Calculated properties

Formula & Space group & System & experiment & Functional & Remark & Formation energy from the elements [eV/atom] \\
\hline
InSb2Te4 & - & sheet & - & optPBE-vdW & - & -0.11 \\
La₂FeRuAl₆ & No. 123 & superlattice, 1/1 stacking & - & MACE-MPA-0 (machine-learned potential) & - & -0.46 \\
CuSiAsTe & No. 160 & - & - & RPA@r²SCAN & - & -0.02 \\
AlYAg₂ & No. 225 & - & - & DFT-PBEsol & - & -0.37 \\
Mn2SSe2 & - & sheet & - & r²SCAN+rVV10 & - & -0.79 \\
Ta3Fe & Cmcm & - & - & OFR2 & doubtful: it includes the strain energy of another functional's geometry & 0.03 \\
ordered Ba₀.₅Sr₀.₅Ir & No. 26 & - & - & DFT-r2SCAN & - & -0.32 \\
HfZrI4Cl2 & C2 & 1 + 1 superlattice & - & vdW-DF & doubtful: it includes the strain energy of another functional's geometry & -1.54 \\
GdYIn2Al4 & P4/mmm & 2 + 2 superlattice & - & DFT-r2SCAN & doubtful: it includes the strain energy of another functional's geometry & -0.41 \\
HfMn₂AsP & No. 123 & superlattice, 1/1 stacking & - & OFR2 & doubtful: it includes the strain energy of another functional's geometry & -0.52 \\
MgGeSbAs & No. 24 & superlattice, 3/3 stacking & - & SG4 & - & -0.07 \\
CeS₂ & No. 225 & - & CeS2 (phase not stated): formation enthalpy = -153.9 kcal/mol (298 K) & RPA@r²SCAN & - & -2.02 \\
Rh3Co & Pm-3m & - & - & RPA@PBEsol & doubtful: it includes the strain energy of another functional's geometry & 0.01 \\
ordered Hf₀.₅Ti₀.₅W₂N & No. 11 & superlattice, 2/2 stacking & - & TM & doubtful: it includes the strain energy of another functional's geometry & -0.81 \\
BaLu₂O₂ & No. 139 & - & - & DFT-r2SCAN & - & -2.49 \\
V₆GaNi & No. 115 & superlattice, 2/2 stacking & - & DFT-PBEsol & - & -0.19 \\